PBEsol+D3(BJ) predicts that CaPb3I8 [P-3m1] has an E_f of -1.5 eV per atom.

PBE+D3(BJ) gives a two-dimensional crystal of CdCl2 [R-3m] (layer count 4) an ionization potential of 7.9 eV.

DFT (LDA) gives the (110) facet of L10 NiPt [P4/mmm] (3.8 Å slab) (remark: doubtful: it includes the strain energy of another functional's geometry) a surface energy σ of 2.9 J m⁻².

DFT-PBEsol predicts that ordered In0.8Ga0.2Sb [R3m] (remark: doubtful) has a mean density of states in a window of roughly ±0.4 eV centred on EF of 0.052 states/eV per atom.

PET-OMat-S (machine-learned potential) gives ordered Hf0.5Zr0.5S2 [Pc] a mixing energy relative to ZrS2 and HfS2 in the Pca21 structure of -0.155 meV atom⁻¹.

MACE-MPA-0 (machine-learned potential) predicts that the (001) surface of Ni3Bi4 [C2/m] (5.4 Å film) has a surface energy σ of 0.2 J m⁻².

HSE06@PBE predicts that a sheet of BiSb3Te2Se4 has a theoretical VBM–CBM gap of 0.8 eV.

DFT-PBEsol predicts that a film with its surfaces parallel to the (110) planes of Fe3Al (roughly 8 angstroms thick) has a total magnetic moment per atom of 1.7 Bohr magnetons per atom.

DFT (LDA) gives the (10-10) facet of NiAs-type SnCu (3.5 Å slab) a surface energy σ of 0.9 J m⁻².

MACE-MPA-0 (machine-learned potential) predicts that a neutral Si-on-Ti antisite defect (Si(Ti)) in TiPtSi [Pnma] (relative to the pure elements, supercell of 24 atoms) has a defect formation energy of 3.3 eV.

DFT-PBE predicts that the (11-20) facet of MgIn2TiN4 [P-6m2] (8.8 Å slab) has an EA of 4.0 eV.

DFT-PBE predicts that the (110) surface of Fe2CoNi [P4/mmm] (8.1 Å film) (remark: doubtful: the cells may differ in a second way, such as a distortion that only some of them made, so their differences needn't come from the stated change) has a total magnetic moment per atom of 2.0 Bohr magnetons per atom.

optB88-vdW gives substitutional Pb on the Ti site (Pb(Ti)) in TiAlO3 [R-3] (substituted fraction x = 1/8) a mean density of states in a window of roughly ±0.4 eV centred on EF of 0.264 states/eV per atom, a DOS spin polarization near EF of 76.67 %, a cell spin magnetic moment of 6 μB and a max. atomic spin moment ms of 0.819 μB.

DFT (LDA) predicts that a sheet of FePSe3 [R-3] (2 layers) (remark: doubtful) has an EA of 5.0 eV.

r²SCAN+D3(BJ) predicts that the (110) facet of rock-salt LiI (12.8 Å slab) has a theoretical direct gap Eg,dir of 4.477 eV. Measurements on bulk LiI (NaCl structure, Fm-3m) find a band gap of 6.1 eV.

DFT (r2SCAN) predicts that rutile CrO2 has a theoretical VBM–CBM gap of 0.0 eV.

BLYP gives a neutral missing Ge atom (V(Ge)) (site 1 of 2) in ordered Hf0.5Zr0.5GeO4 [I-4] (supercell size: 24 atoms) a cell spin magnetic moment of 3.999 μB and a max. atomic spin moment ms of 0.592 μB.

PBE0 gives substitutional Ga on the Pb site (Ga(Pb)) (site 1 of 5) in Zn3Pb5O8 [P4mm] (substituted fraction x = 1/10) (remark: doubtful) a cell spin magnetic moment of 0.500 μB and a max. atomic spin moment ms of 0.046 μB.

DFT-PBE predicts that the (100) facet of PbSi2Ge3 [I-4m2] (8.2 Å slab) has a mean nearest-neighbour distance of 2.535 angstrom, a separation of the film's two opposite outermost atomic planes of 6.543 angstrom and a minimum interatomic distance of 2.412 angstrom.

HSE06@PBE predicts that the (11-20) surface of InAlPAs [R3m] (4.1 Å film) has an ionization potential of 6.0 eV.

HSE06@PBE predicts that GeSiO4 [P-421m] has a theoretical direct gap Eg,dir of 4.724 eV.

DFT-PBEsol predicts that the (0001) surface of In2S3 [R-3c] (8.9 Å film) (remark: doubtful: it includes the strain energy of another functional's geometry) has a surface energy σ of 0.1 J m⁻².

DFT-PBEsol gives BaSeS3 [P21/m] (remark: doubtful) a static εr of 14.

HSEsol predicts that a sheet of Bi4Sb2S9 has an EA of 5.2 eV.